Computed values

DFT-r2SCAN run on tetragonal ScZn₁₂ (I4/mmm, no. 139) finished: crystallographic density Dx = 7.21 g cm⁻³, E_hull (compound itself excluded from the hull) = -9 meV atom⁻¹, E_coh = 1.82 eV/atom, Fermi-level density of states = 0.19 per eV per atom
r2SCAN+rVV10 run on orthorhombic calcium orthostannate (Pbam, no. 55) finished: theoretical Eg^dir = 3.51 eV [expt.: band gap 5.05 eV]
DFT-r2SCAN run on cubic GaTa₄Te₄Se₄ (F4̄3m, no. 216) finished: difference in reflectivity between polarization directions at a wavelength of 555 nm = 0 points
HSE06+D3 run on rhombohedral Cd₄ZnS₅ (R3m, no. 160) finished: volume per atom = 23 Å³/atom
r2SCAN+U run on orthorhombic KNaMnO₂ (Cccm, no. 66) finished: magnetic moment = 0.0 μB per atom
r2SCAN+rVV10 run on monoclinic LiSiS₂ (P2/m, no. 10) finished: magnetic moment = 0.0 μB per atom
HSEsol run on Ag2CdGeTe4 (I-4) finished: volume per atom = 31 Å³/atom
DFT-r2SCAN run on tetragonal Ta₄MoMn (P4/mmm, no. 123) finished: volume per atom = 16 Å³/atom
DFT-r2SCAN run on orthorhombic zirconium(IV) nitride finished: r2SCAN-calculated ε_inf = 9.66
Boltzmann equation in the hybrid HSE06 run on tetragonal Ba₃In₂O₆ (I4/mmm, no. 139), temperature: 300 finished: HSE06-BTE ⟨κl⟩ at 300 K = 1.91 W/mK, smallest principal value of the HSE06 BTE lattice thermal conductivity tensor at 300 K = 1.48 W/mK, ratio of largest to smallest principal lattice thermal conductivity at 300 K from the phonon Boltzmann equation at the HSE06 level = 1.44, average phonon linewidth as a percentage of frequency at 300 K from a BTE calculation at the HSE06 level = 7.69 %, relative weight of the Wigner coherence term in κ_lat at 300 K (BTE with the HSE06 hybrid functional) = 20.96 %
rev-vdW-DF2 run on fluorite CdF2 (Fm-3m) finished: crystallographic density Dx = 6.26 g cm⁻³, E_hull (compound itself excluded from the hull) = -777 meV atom⁻¹ [expt.: density 6.386 g/cm³ (fluorite, 295 K, X-ray)]
DFT-PBEsol run on tetragonal CaPtSi₃ (I4mm, no. 107) finished: crystallographic density Dx = 6.11 g cm⁻³, E_hull (compound itself excluded from the hull) = -33 meV atom⁻¹, Fermi-level density of states = 0.28 per eV per atom
DFT-r2SCAN run on orthorhombic Sc₃Se (Cmcm, no. 63) finished: incompressibility = 73 GPa
DFT-r2SCAN run on orthorhombic CuAs₃ (Pmmn, no. 59) finished: ΔHf = 0.0 eV/atom
DFT-r2SCAN run on orthorhombic Mg₄TiN₄ (Cmcm, no. 63), temperature: 300 finished: c-axis lattice thermal conductivity at 300 K from the Boltzmann transport equation with r2SCAN = 15.45 W/mK
DFT-r2SCAN run on rhombohedral Y₆IrO₁₂ (R3̄, no. 148) finished: incompressibility = 155 GPa